## single W adatom on one pseudomorphic layer of Cu grown on Ir(111)
r²SCAN+rVV10 results
remark: the adatom is metastable, as it's lower once it enters or rearranges the surface; it's partly embedded in the top layer; the added element's arrangement is assumed
adatom–Ir bond length (shortest) at the most stable site: 2.28 Å
h_ad at the global-minimum site (zero at the clean surface's outermost atom): 0.22 Å
Bader charge at the preferred adsorption site: 0.78 e
adatom spin moment magnitude (Hirshfeld) at the preferred adsorption site: 0.00 μB